With r2SCAN+rVV10, we obtain for the reaction O-SnI3* + H2O → O-SnI2(OH)* + HI (co-reactant's ligand exchange; following O-H* + SnI4 → O-SnI3* + HI; the grafted Sn is bonded to one O of the surface) on (101) surface of α-cristobalite SiO2 with 4.9 Q³ silanols per nm² (calculated in a cell of 1.63 square nanometers) (remark: not checked against measurements) an adsorption energy before reaction (negative if bound) of -0.88 eV, a reaction energy (from the separated reactants to the separated products) of 0.61 eV, a reaction energy (from the separated reactants to the adsorbed products, before desorption) of 0.19 eV and a desorption energy of the gaseous product of 0.43 eV.